UPtAs in No. 156 | r2SCAN meta-GGA | magnetic moment 0.91 μB per atom
Cs6SnI2 in No. 128 | GGA-PBE | magnetic moment 0.00 μB per atom
Cs2Bi2MnS5 in No. 62 | r²SCAN+rVV10 | magnetic moment 0.00 μB per atom
Bi4Ni5S4 in No. 42 | r²SCAN+rVV10 | magnetic moment 0.00 μB per atom